AlH(CH3)Cl(ads) → AlH(CH3)(ads) + Cl(ads) on Al-terminated θ-phase CuAl2(001)
functional: rev-vdW-DF2
remark: this method missed its lab check
intrinsic activation energy of the surface step, from the adsorbed reactant: 0.24 eV
E_TS relative to the gas-phase reactant: -1.51 eV

titanium nitride (space group Fm-3m), H bound to the Ti vacancy
functional: RPBE on rescaled r2SCAN geometries
remark: not checked against measurements
common logarithm of the vacancy content per matrix atom that puts half of the H in H–vacancy complexes at 100 °C: -24.6
common logarithm of the vacancy content per matrix atom that puts half of the H in H–vacancy complexes at 400 °C: -13.9
common logarithm of the vacancy content per matrix atom that puts half of the H in H–vacancy complexes at 800 °C: -8.9

anatase TiO2 with 6 Zr for Ti in 8 formula units, one quasi-random cell, stress-free, space group P-1
functional: r2SCAN+rVV10
remark: not checked against measurements
mean bond distance around Ti: 1.974 angstrom
effective co-ordination number of titanium: 5.9
mean bond distance around Zr: 2.083 angstrom
effective co-ordination number of zirconium: 5.9

amorphous In-Zn oxide (In:Zn = 1:1), In atom (bonded to 5 O; to 6 O without the defect; 2.69 Å from the defect) at an O vacancy holding one H (charge +1; as H on metal; the missing O was bonded to 3 In and 1 Zn; nearest metals Zn at 1.9 Å, In at 2.2 Å, In at 2.6 Å, In at 2.7 Å and Zn at 2.7 Å)
functional: DFT (r2SCAN)
remark: not checked against measurements; a learned potential made the glass; without the cell's charged background, about 0.2 eV higher per unit of positive charge; with the core hole its sign may differ
initial-state In 1s core-level shift (CLS) from the mean In binding energy in the defect-free film: -0.15 eV
initial-state In 1s core-level binding energy shift relative to the same atom in the defect-free structure: 0.07 eV

Al2O3 (amorphous, 7.2 surface OH per nm²), intact adsorbed NH3, coverage 0.90 per nm²
functional: r2SCAN on r2SCAN+rVV10 geometries
remark: one small patch, and a learned potential made the glass; the surface is metastable, as it has a lower form
vacuum level (VL) shift due to the adsorbate, referenced to the adsorbate-free surface: -0.71 eV

wurtzite zinc oxide (space group P63mc), complex of Al at the Zn position and Mg at the Zn position, charge +1, atom: O with 1 Al at 1.79 Å, 1 Mg at 2.01 Å and 2 Zn at 2.05 Å, 1.8 Å from the defect
functional: HSE06 ΔSCF on r2SCAN geometries
remark: such values missed their lab check
O 1s core-level shift relative to the perfect crystal: 1.10 eV

nickel monosilicide (space group Pnma), free-standing [010] NW (diameter 1.28 nm), 36 atoms per repeat, as Ni18Si18
functional: DFT (r2SCAN)
remark: this method missed its lab check on elements' work functions
work function Φ: 4.61 eV

Σ17 (530)[001] symmetric tilt grain boundary in β-Sn
functional: DFT (r2SCAN)
remark: r2SCAN puts another bulk phase lower; may depend on the cell's size; the boundary is a wide layer
shortest Sn-Sn distance: 2.98 angstrom

hydroxylated m-HfO2(-111) with terminal and bridging OH coverages of 2.3 and 2.3 nm⁻², Hf atom (in C13H17Hf; bonded to 11 C, and to O of the surface) of the adsorbed product of the step O-H* + Hf(MeCp)2Me(OMe) → O-Hf(MeCp)2Me* + MeOH, coverage 0.76 per nm²
functional: HSE06 ΔSCF on r2SCAN+rVV10 geometries
remark: its lab check passed, but had no case like this; the product may have lower forms; less sure for a transition metal in a compound
Hf 4f7/2 core-level shift with respect to the substrate line: -0.86 eV

one excess Mo atom in hydrogenated a-SiN at 20 at.% H, charge +2, mean over cells' lowest sites
functional: DFT (r2SCAN)
remark: the glass is a bond-switching model
QTAIM charge of Mo: 1.28 e
total spin magnetic moment: 2 μ_B

adlayer of atomic Ti on Si/Ti-terminated C54-TiSi2(131) (axes a < b < c), 1.11 nm² cell
functional: RPBE//rev-vdW-DF2
remark: not checked against measurements; the surface itself rearranges; lies above a mixture of thinner and denser layers in rev-vdW-DF2; the program warned about an electronic state
E_form per adsorbate (mean, 5.4 nm⁻², μ_Ti = bulk Ti): 0.24 eV
E_form per adsorbate (mean, 7.2 nm⁻², μ_Ti = bulk Ti): 0.23 eV

aqueous-phase H2O2 oxidation of the Ge-Ge bond in a Ge(SiH3)2(OH)-GeH3 cluster representing SiGe, 3 further explicit waters, etchant at 1 mol/L, one-step oxidation
functional: LC-ωPBE-D3(BJ)/SMD//B3LYP-D4
remark: this method missed its lab check
Gibbs free energy of association of the separated reactants into the reactant complex at 25 °C: 21.4 kJ mol⁻¹
Gibbs energy of the transition state relative to the separated reactants (2 Ge-O bonds form, Ge-Ge breaks, O-O breaks and 2 H transfers, 25 °C): 193.0 kJ/mol
Gibbs free energy change from the separated reactants to the product complex at 25 °C: -345.3 kJ mol⁻¹

CaCu5-type SrPt5, r2SCAN structure
functional: HSE06 + Boltzmann transport with a constant mean free path
remark: not checked against measurements
orbital magnetoresistance with the field perpendicular to the current (three-axis average, field × mean free path = 100 T nm): 2.5 %
orbital magnetoresistance with the field perpendicular to the current (three-axis average, field × mean free path = 1000 T nm): 50 %
orbital Δρ/ρ (B ∥ I, three-axis average, Bℓ = 100 T nm): 1.0 %
orbital Δρ/ρ (B ∥ I, three-axis average, Bℓ = 1000 T nm): 12 %

gas-phase dissociative ionization e⁻ + Hf(OMe)2 → Hf(OMe) + OCH3⁺ (rearranged) + 2 e⁻
functional: B2GP-PLYP-D3(BJ)//ωB97X-D3(BJ)
remark: not checked against measurements
thermochemical threshold at 0 K: 12.48 eV

3C-SiC (space group F-43m), Pb on C's site
functional: hybrid DFT (HSE06)
E_ZPL (electron capture, initial charge +1): 1.13 eV
lattice relaxation energy for electron capture by the +1 charge state: 0.38 eV
mean energy of the phonons coupled to electron capture by a center of charge +1: 78 meV
Huang–Rhys factor S (lower bound, electron capture, q = +1): 4.8
classical barrier height E_b for radiationless electron capture at defect charge +1: 0.37 eV
luminescence peak if a centre of charge +1 captures an electron radiatively: 0.75 eV

InGaZnO4 (space group P2/m), Sn on Ga's site next to interstitial F, Ga and Zn ordered in rows, charge +1, spin 1/2, about Cs symmetry, nucleus: Zn with 4 O at 1.96 to 1.99 Å, 3.53 Å from the atom with the most spin, mean of 2 alike
functional: PBEsol on HSE06 geometries
⁶⁷Zn quadrupolar coupling constant C_Q: 8.40 MHz
local spin population from Voronoi analysis: 0.012 electrons

gas-phase reaction AlBr3 → AlBr2 + Br
functional: a collision-limit estimate on r2SCAN-D4//PBE0-D3(BJ)
remark: not checked against measurements
upper limit of log10 k∞ (k∞ in s⁻¹) at 200 °C: -26.9
upper limit of log10 k∞ (k∞ in s⁻¹) at 300 °C: -19.2
upper limit of log10 k∞ (k∞ in s⁻¹) at 400 °C: -13.8

polar orthorhombic (Pca21) ZrO2 with Sc on 6.25% of the cation sites, compensating vacancies on 1.56% of the O sites and uncompensated vacancies on 1.56% of the O sites, stress-free, one quasi-random Zr30Sc2O62 cell
functional: HSE06 on r2SCAN+rVV10 geometries
remark: not checked against measurements
calculated band-gap energy (counting any defect levels): 2.20 eV

gas-phase reaction InEt2(hmds) + HF → InEt2F + SiMe3(NHSiMe3), hmds: bis(trimethylsilyl)amido
functional: PBE0-D3(BJ)
remark: not checked against measurements
heat of reaction at 298 K (ΔH, negative if exothermic): -43.2 kJ mol⁻¹
ΔS_rxn at 298 K and 1 bar: 57 J/(mol K)

amorphous Ga-Zn-O with Ga:Zn = 1:2, O atom (bonded to 2 Ga and 1 Zn; 3.27 Å from the defect) at an O vacancy (charge 0; the missing O was bonded to 1 Ga and 2 Zn; nearest metals Zn at 1.4 Å, Ga at 1.5 Å, Zn at 2.2 Å, Ga at 3.2 Å and Ga at 3.5 Å)
functional: HSE06 on r2SCAN geometries
remark: such values missed their lab check; a learned potential made the glass; the sign means little, as η is near 1
electric quadrupole coupling constant C_Q of the O-17 nucleus: 5.06 MHz

O vacancy close to the Si(111)/SiO2 interface, 3.8 Å into the amorphous SiO2 from interface 2, at a site bonded to 2 Si
functional: TASK
remark: one site in one model; one charge is only metastable; the same calculation in HSE06 missed its lab check
energy of the +2/+1 charge transition level above the valence-band maximum of silicon: -0.43 eV
energy of the +2/0 charge transition level above the valence-band maximum of silicon: -1.22 eV
energy of the +1/0 charge transition level above the valence-band maximum of silicon: -2.00 eV

clean Cu(111), reaction Hf(NO3)4 → HfN4O12* (with its ring open) at a full inhibitor layer of aniline (bound by aniline → C6H6N* + ½ H2; 5.4 per nm²), 1.48 nm² cell
functional: rev-vdW-DF2//r2SCAN+rVV10
remark: not checked against measurements; a surface atom is drawn up, over an unknown barrier; an unconfirmed saddle; its electronic state is in doubt
ΔE‡ relative to the separated reactants: 0.98 eV
transition-state energy relative to the adsorbed state: 1.44 eV

Mn + Ga system (two neutral atoms in free space), lowest electronic state found, head-on collision, by centre-of-mass energy
functional: scalar-relativistic ωB97M-V
remark: not checked against measurements
apsis of the collision at 1000 eV: 0.532 angstrom
apsis of the collision at 3000 eV: 0.3778 angstrom

clean Ru(0001), inhibitor layer of acetic acid (bound by AcOH → C2H3O2* + ½ H2), 1.57 nm² cell
functional: RPBE//r2SCAN+rVV10
remark: r2SCAN+rVV10 missed its lab check on layers' densities and losses
differential adsorption reaction energy per molecule, 5.1 → 6.3 molecules/nm² (negative = exothermic): -0.18 eV
differential adsorption reaction energy per molecule, 6.3 → 7 molecules/nm² (negative = exothermic): 0.94 eV
differential adsorption reaction energy per molecule, 7 → 7.6 molecules/nm² (negative = exothermic): 0.82 eV
differential adsorption reaction energy per molecule, 7.6 → 8.3 molecules/nm² (negative = exothermic): 2.90 eV

Nb + Ir system (two neutral atoms in free space), lowest electronic state found, spin-unrestricted
functional: scalar-relativistic r2SCAN
excess of α over β electrons at an interatomic distance of 1.8 Å: 2
excess of α over β electrons at an interatomic distance of 2 Å: 2

rutile (001) TiO2/SiO2 SL, 3 and 1 cation planes in turn, stress-free, space group Amm2, the ideal rutile cell's axes a ≤ b
functional: DFT-LDA
remark: not checked against measurements; undoped rutile TiO2 comes out much too soft
average polar displacement of Ti along a: 0.086 angstrom
mean Ti polar displacement ⟨u_b⟩: 0.086 angstrom
average Ti polar off-centering along c: 0.000 angstrom

clean InP (110), reaction Mg(C5H5)2(g) → MgC5H5* + C5H5* (dissociative adsorption; MgC5H5 goes to the P atom and C5H5 to the In atom) at two bonded surface atoms (bare In and bare P), 1.47 nm² cell
functional: r2SCAN+rVV10
r(Mg-P), bond formed, in the product geometry: 2.68 angstrom
r(C-In), bond formed, in the product geometry: 2.50 angstrom

gallium on the aluminum site near the interface of a-Al2O3 on a-InGaZn4O7, 0.9 Å into the amorphous Al2O3 from interface 1, at a site bonded to 4 O
functional: TASK
remark: one site in one model; shallow levels aren't counted
most stable charge state over the full E_F range of the a-InGaZn4O7 bandgap: 0.00 e

Ag atom occupying an Ti site in amorphous Ti38B25N37, mean over sites
functional: RPBE on r2SCAN geometries
remark: not checked against measurements; a learned potential made the glass; only 2 sites gave a value; sites were chosen for an easy hop of the host's atom
binding energy of the solute–V_Ti pair at neighbouring sites (positive = bound): 0.38 eV

amorphous phase of In-Ga-Zn-O with 1:1:2 cation stoichiometry, Ga atom (bonded to 4 O at 1.80 to 1.86 Å), defect-free, quenched sample 3
functional: DFT (r2SCAN)
remark: such values missed their lab check; a learned potential made the glass
NQCC C_Q for Ga-71: 11.6 MHz
η_Q: 0.38

CHF3 adsorbed on Si(100)-(2×1), with one F on each dimer atom, coverage 0.85 per nm², intact
functional: r2SCAN+rVV10
shortest nonbonded distance from C of the adsorbed species to F of the substrate surface: 2.91 angstrom
largest change in C-F bond length on adsorption: 0.027 angstrom
largest change in C-H bond length on adsorption: -0.003 angstrom

antiparallel bilayer of MoSe2 in AbA BaB stacking, sites lettered from the bottom, anions in capitals
functional: rev-vdW-DF2 with spin-orbit coupling
remark: not checked against measurements
calculated band-gap energy: 1.16 eV